DFT results

ScAsSe (P4/nmm)
functional: r2SCAN
enthalpy of formation: -1.4 eV per atom

NbGa4 (Cm)
functional: r2SCAN
enthalpy of formation: -0.2 eV per atom

KAuS2 (P4/mbm, No. 127)
functional: PBEsol
crystallographic density Dx: 5.14 g/cm^3

Ba2OTe (C2/c, No. 15)
functional: HSE06
net spin moment: 0.0 μB/atom

YAlCl6 (P312, No. 149)
functional: HSE06
calculated direct gap Eg^dir: 5.72 eV

scandium trihydroxide (Sc(OH)3) (R-3, No. 148)
functional: r²SCAN+rVV10
crystallographic density Dx: 2.66 g/cm^3
energy relative to competing phases: -6 meV atom⁻¹
cohesive energy: 4.92 eV per atom
measured: Sc(OH)3 (Im-3): density 2.65 g/cm³

TiFeCo2Al2 (I4/mmm)
functional: r2SCAN
largest atomic magnetic moment: 0.63 Bohr magnetons
μ_0M_s: 0.00 T
absolute spin polarisation at the Fermi level: 0.0 %
magnetic energy difference ΔE = E_other − EFM (lowest-energy other order): -17 meV per magnetic atom

CsKCu4S4 (Cmmm)
functional: r2SCAN
net spin moment: 0.0 μB/atom

CrVO3(OH) (Pm)
functional: r2SCAN
enthalpy of formation: -2.2 eV per atom

DyNiC2 (Amm2)
functional: PBE
shear modulus G: 98 GPa
elastic modulus (E): 244 GPa

silver(I) iodate (AgIO3) (R3c, No. 161)
functional: r²SCAN+rVV10
crystallographic density Dx: 6.22 g/cm^3
energy relative to competing phases: 49 meV atom⁻¹
cohesive energy: 2.95 eV per atom
measured: AgIO3 (orthorhombic, Pca21): density 5.89 g/cm³

osmium tetraphosphide (OsP4) (P41212, No. 92), non-spin-polarized
functional: r2SCAN
calculated direct gap Eg^dir: 0.84 eV
measured: OsP4 (h, triclinic, P-1): band gap 0.6 eV (powder, 450 to 500 K, thermal gap, twice the resistivity activation energy, resistivity vs temperature)

Na3Mn2NiP3 (Pmmn, No. 59)
functional: r2SCAN
largest atomic magnetic moment: 3.31 Bohr magnetons
μ_0M_s: 0.00 T
absolute spin polarisation at the Fermi level: 0.0 %
magnetic energy difference ΔE = E_other − EFM (lowest-energy other order): -234 meV per magnetic atom

Ba2Mg2Bi2O (I4/mmm, No. 139)
functional: r²SCAN+rVV10
V/N: 28 Å³/atom

Rb5GdS4 (Pmmn, No. 59)
functional: PBE
net spin moment: 0.7 μB/atom

Ta3WC3 (R3m, No. 160)
functional: r²SCAN+rVV10
V/N: 12 Å³/atom